Calculated properties

amorphous SiO₂-B₂O₃ (31.6 mol% B₂O₃, balance SiO₂)
functional: r2SCAN with HSE06's shift
remark: a learned potential made the glass
theoretical Tauc optical gap: 8.29 eV
n at 633 nm: 1.463

amorphous Al₂O₃-ZrO₂-SiO₂ (28.8 mol% ZrO₂ and 19.7 mol% SiO₂, balance Al₂O₃)
functional: r2SCAN with HSE06's shift
remark: a learned potential made the glass
theoretical Tauc optical gap: 5.64 eV
n at 633 nm: 1.749

amorphous Al50Zr50 oxide
functional: r2SCAN with HSE06's shift
remark: a learned potential made the glass
theoretical Tauc optical gap: 5.37 eV
n at 633 nm: 1.969

amorphous Ta58Ba34Al8 oxide
functional: r2SCAN with HSE06's shift
remark: a learned potential made the glass
theoretical Tauc optical gap: 5.12 eV
n at 633 nm: 1.920

amorphous Zr58Si23Ti19 oxide
functional: r2SCAN with HSE06's shift
remark: a learned potential made the glass
theoretical Tauc optical gap: 4.56 eV
n at 633 nm: 2.056

amorphous Ge₃₆Si₂₉Se₂₈S₇
functional: r2SCAN with HSE06's shift
remark: a learned potential made the glass; this method failed a lab check: Tauc gap, between like materials
theoretical Tauc optical gap: 1.14 eV

amorphous As₄₅Te₃₇Se₁₈
functional: r2SCAN with HSE06's shift
remark: a learned potential made the glass; this method failed a lab check: Tauc gap, between like materials
theoretical Tauc optical gap: 0.877 eV

amorphous Si90Zr10 oxynitride with 90% N
functional: r2SCAN with HSE06's shift
remark: a learned potential made the glass
theoretical Tauc optical gap: 3.47 eV
n at 633 nm: 2.098

amorphous Al₂O₃-Y₂O₃-SiO₂-HfO₂ (23.1 mol% SiO₂, 13.2 mol% Y₂O₃ and 11.6 mol% HfO₂, balance Al₂O₃)
functional: r2SCAN with HSE06's shift
remark: a learned potential made the glass
theoretical Tauc optical gap: 6.09 eV
n at 633 nm: 1.730

amorphous Ge22Sb5Te49Se24
functional: r2SCAN with HSE06's shift
remark: a learned potential made the glass; this method failed a lab check: Tauc gap, between like materials
theoretical Tauc optical gap: 0.810 eV

amorphous HfO₂-SiO₂-La₂O₃ (33.5 mol% SiO₂ and 8.1 mol% La₂O₃, balance HfO₂)
functional: r2SCAN with HSE06's shift
remark: a learned potential made the glass
theoretical Tauc optical gap: 5.81 eV
n at 633 nm: 1.904

amorphous As42Ge13Se45
functional: r2SCAN with HSE06's shift
remark: a learned potential made the glass; this method failed a lab check: Tauc gap, between like materials
theoretical Tauc optical gap: 1.31 eV

amorphous HfO₂-SiO₂-Al₂O₃ (31.7 mol% SiO₂ and 5.8 mol% Al₂O₃, balance HfO₂)
functional: r2SCAN with HSE06's shift
remark: a learned potential made the glass
theoretical Tauc optical gap: 5.81 eV
n at 633 nm: 1.836

amorphous Hf₀.₄La₀.₃₆Zr₀.₂₄OxNy (N/(N+O) = 0.25)
functional: r2SCAN with HSE06's shift
remark: a learned potential made the glass
theoretical Tauc optical gap: 3.54 eV
n at 633 nm: 2.269

amorphous Se₃₃Te₂₈Ge₂₀Sb₁₉
functional: r2SCAN with HSE06's shift
remark: a learned potential made the glass; this method failed a lab check: Tauc gap, between like materials
theoretical Tauc optical gap: 0.986 eV

amorphous Hf64Sc22Al14 oxide
functional: r2SCAN with HSE06's shift
remark: a learned potential made the glass
theoretical Tauc optical gap: 5.54 eV
n at 633 nm: 2.043